TiMnO4 (space group P21/c), P substituting for O (next to 1 Mn and 2 Ti), 1 in 24
functional: PBEsol
remark: doubtful: the cell isn't fully relaxed
calculated gap between filled and empty levels: 0.018 eV

Ga$_7$P$_6$Sb (space group R3m), neutral Ga-on-P antisite (site 2 of 6), 42 atoms per supercell
functional: HSE06
calculated gap between filled and empty levels: 0.000 eV

In$_2$O$_6$TiZn (space group R3), N atom occupying an O lattice site (3-fold site), 1 out of 24
functional: HSE06
calculated gap between filled and empty levels: 2.346 eV
net spin moment of the cell: 1 μB
largest spin moment on one atom: 0.682 μB

Pd5SnSe2, neutral Sn-on-Se antisite in a sheet, 32-atom cell
functional: HSE06
calculated gap between filled and empty levels: 0.000 eV

CSeY$_2$ (space group P6$_3$/mmc), Si atom occupying a C lattice site, 1 out of 8
functional: r2SCAN+D3(BJ)
calculated gap between filled and empty levels: 0.000 eV

Al3B3As4Sb2 (space group P3m1), Te substituting for As (site 2 of 4), 1 in 12
functional: TPSS
calculated gap between filled and empty levels: 0.000 eV

MgB4 (space group Pnma), S substituting for B (6-fold site), 1 in 32
functional: HSE06
calculated gap between filled and empty levels: 0.000 eV

Al$_3$AsPSb (space group P3m1), neutral P monovacancy (site 2 of 2), 48 atoms per supercell
functional: r²SCAN
calculated gap between filled and empty levels: 0.000 eV

RbAuS2O8 (space group P-1), neutral Cu interstitial, 36-atom cell
functional: r2SCAN50
calculated gap between filled and empty levels: 5.213 eV
net spin moment of the cell: 1 μB
largest spin moment on one atom: 0.862 μB

ordered Cd$_{0.375}$Hg$_{0.5}$Zn$_{0.125}$S (space group Pm), Ga atom occupying a Cd lattice site (site 3 of 3), 1 out of 6
functional: SG4
calculated gap between filled and empty levels: 0.000 eV

ordered Hg$_{0.75}$Zn$_{0.25}$Te (space group I$\bar{4}$2m), Cu atom occupying a Hg lattice site (site 1 of 2), 1 out of 12
functional: r²SCAN
calculated gap between filled and empty levels: 0.000 eV

ordered Sn$_{0.4}$Si$_{0.6}$ (space group I$\bar{4}$m2), B atom occupying a Si lattice site (site 1 of 3), x_B = 8.33%
functional: r2SCAN+rVV10
calculated gap between filled and empty levels: 0.000 eV

Sn3Ge3Si8 (space group R3m)
functional: r²SCAN
calculated gap between filled and empty levels: 0.157 eV

ordered PbS$_{0.5}$Te$_{0.5}$ (space group R$\bar{3}$m), neutral Pb-on-Te antisite, 32 atoms per supercell
functional: r2SCANh
remark: doubtful: the moment doesn't fit the electron count, so bands are partly filled on this k-mesh
calculated gap between filled and empty levels: 0.000 eV
net spin moment of the cell: 0.750 μB
largest spin moment on one atom: 0.173 μB

chalcopyrite As$_2$SnZn, Te atom occupying a Zn lattice site, 1 out of 8
functional: PBEsol+U
calculated gap between filled and empty levels: 0.000 eV

Al$_4$O$_7$V (space group Cmcm), neutral vanadium monovacancy, 48 atoms per supercell
functional: r²SCAN
calculated gap between filled and empty levels: 0.048 eV

8H-CSi, In atom occupying a Si lattice site (site 3 of 4), x_In = 12.5%
functional: r2SCAN0
calculated gap between filled and empty levels: 0.000 eV

Cu$_2$MgSnTe$_4$ (space group I$\bar{4}$2m)
functional: HSE06
calculated gap between filled and empty levels: 0.901 eV

zinc-blende BP (space group F-43m), Cu substituting for B, 12.5% Cu
functional: LDA
calculated gap between filled and empty levels: 0.000 eV

spinel GeNi$_2$O$_4$, Cl atom occupying an O lattice site, 1 out of 32
functional: LDA
calculated gap between filled and empty levels: 0.000 eV

As$_3$SbTe$_6$ (space group P2$_1$/m), Si atom occupying an As lattice site (site 1 of 3), 1 out of 12
functional: r2SCAN+rVV10
calculated gap between filled and empty levels: 0.000 eV

BCa$_3$O$_3$P (space group P6$_3$/mmc), neutral native P interstitial, 48 atoms per supercell
functional: PBE0-1/3
calculated gap between filled and empty levels: 2.272 eV
net spin moment of the cell: 1 μB
largest spin moment on one atom: 0.177 μB

Zr3Ge2SiN8 (space group Imm2), Nb substituting for Zr (6-fold site), 1 in 6
functional: HSE06
calculated gap between filled and empty levels: 1.201 eV
net spin moment of the cell: 1 μB
largest spin moment on one atom: 0.277 μB

AlCuRu (space group F$\bar{4}$3m), Mo atom occupying a Ru lattice site, x_Mo = 12.5%
functional: HSE06
calculated gap between filled and empty levels: 0.000 eV

Bi$_2$OSr$_4$ (space group P2$_1$/m)
functional: TM
calculated gap between filled and empty levels: 0.146 eV

α-cristobalite O$_2$Si, neutral native Si interstitial, 24 atoms per supercell
functional: DD-r2SCANH
calculated gap between filled and empty levels: 4.726 eV

MgZn5S3Te3 (space group P3m1), neutral Zn vacancy (site 1 of 5), 36-atom cell
functional: HSE06
calculated gap between filled and empty levels: 0.000 eV
largest spin moment on one atom: 0.047 μB

ordered GeS$_{0.375}$Te$_{0.625}$ (space group Pm), neutral Ge-on-Te antisite (site 1 of 5), 32 atoms per supercell
functional: HSE06
calculated gap between filled and empty levels: 0.000 eV

PtS$_7$Sn$_3$Te (space group R3m), neutral Sn monovacancy, 24 atoms per supercell
functional: PBEsol
calculated gap between filled and empty levels: 0.114 eV

NaO$_6$RuSr$_2$ (space group P2$_1$/c)
functional: HISS
calculated gap between filled and empty levels: 1.721 eV
largest spin moment on one atom: 0.546 μB

C$_2$O$_6$RbTl (space group R$\bar{3}$), neutral He at an interstitial site, 40 atoms per supercell
functional: PBEsol
calculated gap between filled and empty levels: 1.840 eV

ordered Sn$_{0.1875}$Si$_{0.8125}$ (space group Cm), neutral Si monovacancy (site 5 of 13), 32 atoms per supercell
functional: HSE06
calculated gap between filled and empty levels: 0.000 eV